GGA-PBEsol gives Na2CdSnSe4 (I-42m, No. 121) a calculated band gap Eg of 1.3 eV. r²SCAN+rVV10 predicts that Cl substituting for F (site 1 of 3) in a sheet of In3SeF7 (1 in 21) has a calculated widest gap in the density of states around EF of 3.698 eV and a calculated ε(lowest unoccupied) − ε(highest occupied) of 3.698 eV. r²SCAN+D3(BJ) predicts that Ga8Te5S3 (Pm, No. 6) has a mean interatomic distance between sulfur and its 3 nearest neighbouring atoms of 2.386 Å. HISS+SOC gives the (10-10) facet of CaLa2ZrO6 (R-3, No. 148) (6.9 Å thick layer) a calculated minimum direct band gap of 5.204 eV.